SrLa2Ag2Al7 [C2/m], neutral La vacancy, 36-atom cell by r2SCAN -> DOS within ~0.4 eV of EF 0.411 states/eV per atom
Hf1 O8 Zr3 [P-4m2, tetragonal], Y incorporated on the Zr sublattice (Y_Zr) (site 1 of 2), doped with 16.7% yttrium by PBEsol -> total magnetization of the cell 0.978 μ_B, maximum site-projected spin moment 0.097 μ_B
Co1 Rh8 [I4/mmm, tetragonal], (001) surface plane, 5.6-Å-thick slab by PBEsol (remark: not the ground state) -> spin polarisation in the vicinity of the Fermi level 7.15 %, maximum site-projected spin moment 1.655 μ_B
Ga1 Pd2 Rh1 Sc4 [R-3m, rhombohedral], Ag incorporated on the Pd sublattice (Ag_Pd), 1-in-8 replacement by LDA (remark: doubtful: it includes the strain energy of another functional's geometry) -> ΔE_sub 1.13 eV
Au2 Sr1 Zn2 [Cmme, orthorhombic], Ag incorporated on the Zn sublattice (Ag_Zn) (4-fold site), 1-in-12 replacement by SG4 -> DOS within ~0.4 eV of EF 0.418 states/eV per atom
P2 Y1 Zr1 [R-3m, rhombohedral], neutral interstitial Zr (Zr_i), 28 atoms per supercell, pure elements as reference by HSE06 (remark: doubtful: it includes the strain energy of another functional's geometry) -> formation enthalpy 5.03 eV
Ga2SSe2 [I41md] by PBEsol -> calculated largest energy gap near the Fermi level 1.774 eV, calculated highest occupied to lowest unoccupied eigenvalue gap 1.774 eV
In2 La1 S4 [Cmmm, orthorhombic] by r2SCAN -> formation energy from the elements -1.16 eV/atom